{"compound": "NH3-induced splitting of the Si–N bond in a water-solvated silicon nitride cluster (Si(NH2)3-NHSiH3)", "system": "3 further explicit waters, etchant at 1 mol/L, associative path", "method": "r2SCAN-D4/SMD//B3LYP-D4", "remark": "this method missed its lab check; ωB97M-V's Si-N barriers are far below those from measured etch rates", "Gibbs energy of activation at 25 °C taken as the largest increase from the reactants or any preceding minimum [kJ mol⁻¹]": 96.2, "log10 of the per-bond transition state theory rate in s⁻¹ at 25 °C in 1 M etchant": -4.1}
{"compound": "Si–Cl bond scission in SiCl3-Cl by F⁻(aq)", "system": "3 further explicit waters, etchant at 1 mol/L, associative path", "method": "DLPNO-CCSD(T)/CBS//B3LYP-D4 plus ωB97M-V/SMD solvation", "remark": "this method missed its lab check; rough, as its top isn't a saddle", "Gibbs energy of activation at 25 °C taken as the largest increase from the reactants or any preceding minimum [kJ mol⁻¹]": 44.0, "log10 of the per-bond transition state theory rate in s⁻¹ at 25 °C in 1 M etchant": 5.1}
{"compound": "aqueous cleavage of the Si-O bond of Si(OH)3-OAl(OH)3⁻ (a cluster model of a silicate of Al) by water (helped by H3PO4)", "system": "3 further explicit waters, etchant at 1 mol/L, associative path", "method": "LC-ωPBE-D3(BJ)/SMD//B3LYP-D4", "remark": "this method missed its lab check; the metal has fewer neighbors than in many solids, so may react far more easily than its film; the metal may hold too few waters; forms with a further bridge, which can be much lower, were left out", "Gibbs energy of activation at 25 °C taken as the largest increase from the reactants or any preceding minimum [kJ mol⁻¹]": 77.6, "log10 of the per-bond transition state theory rate in s⁻¹ at 25 °C in 1 M etchant": -0.8}
{"compound": "the aqueous oxidation of the Si-Si bond of SiH(SiH3)(OH)-SiH3 (a cluster model of silicon) by peracetic acid", "system": "3 further explicit waters, etchant at 1 mol/L, multistep oxidation", "method": "LC-ωPBE-D3(BJ)/SMD//B3LYP-D4", "remark": "this method missed its lab check", "Gibbs energy of activation at 25 °C taken as the largest increase from the reactants or any preceding minimum [kJ mol⁻¹]": 101.9, "log10 of the per-bond transition state theory rate in s⁻¹ at 25 °C in 1 M etchant": -5.1}
{"compound": "the aqueous cleavage of the Ga-As bond of Ga(OH)2(H2O)-AsH2 (a cluster model of GaAs) by H3PO4", "system": "3 further explicit waters, etchant at 1 mol/L, a path on which the metal first binds the new group", "method": "ωB97M-V/C-PCM//B3LYP-D4", "remark": "this method missed its lab check; the metal has fewer neighbors than in many solids, so may react far more easily than its film; the metal may hold too few waters; ωB97M-V's barriers on metals are below measured ones", "Gibbs energy of activation at 25 °C taken as the largest increase from the reactants or any preceding minimum [kJ mol⁻¹]": 81.9, "log10 of the per-bond transition state theory rate in s⁻¹ at 25 °C in 1 M etchant": -1.6}
{"compound": "aqueous Ge-Si scission with HF2⁻ as the etching species (GeH(OH)2-SiH3 cluster for SiGe)", "system": "3 further explicit waters, etchant at 1 mol/L, an alternative to the lowest path found, associative path", "method": "PBE0-D3(BJ)/SMD//B3LYP-D4", "remark": "this method missed its lab check; ωB97M-V's barriers for Ge and SiGe are far above those from measured etch rates", "Gibbs energy of activation at 25 °C taken as the largest increase from the reactants or any preceding minimum [kJ mol⁻¹]": 140.8}
{"compound": "aqueous-phase rupture of the Si–O linkage in Si(OH)F2-OSiH3, a cluster mimicking SiO2, by a pair of HF molecules", "system": "3 further explicit waters, etchant at 1 mol/L, its parts already together, associative path", "method": "ωB97M-V/SMD//B3LYP-D4", "remark": "this method missed its lab check", "Gibbs energy of activation at 25 °C taken as the largest increase from the reactants or any preceding minimum [kJ mol⁻¹]": 36.3, "log10 of the per-bond transition state theory rate in s⁻¹ at 25 °C with 1 M preformed etchant complex": 6.4}
{"compound": "aqueous cleavage of the Si-O bond of SiF2-O in the ring SiF2O(SiH2O)2 (a cluster model of strained SiO2) by acid hydrolysis with H3O⁺", "system": "3 further explicit waters, etchant at 1 mol/L, associative path", "method": "ωB97M-V/SMD//B3LYP-D4", "remark": "this method missed its lab check; probably too high, as the hydronium must stay beside the bond", "Gibbs energy of activation at 25 °C taken as the largest increase from the reactants or any preceding minimum [kJ mol⁻¹]": 78.6, "log10 of the per-bond transition state theory rate in s⁻¹ at 25 °C in 1 M etchant": -1.0, "log_10 of the per-bond second-order Eyring rate constant (M⁻¹ s⁻¹) at 25 °C in the dilute limit": -1.0}